Computed values

Formula, Space group, Case, Method, Remark, Result
"SiO2(101) (α-cristobalite, single SiOH: 4.9 nm⁻²)", -, "surface O atom (bonded to Si, and to Zn of the adsorbate; 0.3 Å below the adsorbate-free surface's top heavy atom) beside the adsorbed product of the step Zn-O-H* + HfCl4 → Zn-O-HfCl3* + HCl (earlier: ZnMe2 binds at O-H and loses Me as CH4, then H2O replaces the grafted group's Me with OH, releasing CH4), areal coverage of 0.61 per square nanometer", r²SCAN on r²SCAN+rVV10 geometries, the product may have lower forms, "Bader effective charge of oxygen in the ground state -1.46 e; Bader charge on O in the core-hole state, including the charge of the hole -0.82 e"
InGaZnO4, P2/m, "Al on Ga's site next to a vacancy of Zn, Ga and Zn ordered in rows, charge -2, atom: Ga with 5 O at 1.87 to 2.02 Å, 3.1 Å from the defect", HSE06 ΔSCF on r²SCAN geometries, "such values missed their lab check, which had only other elements", Ga 2p core-level shift relative to the perfect crystal -0.93 eV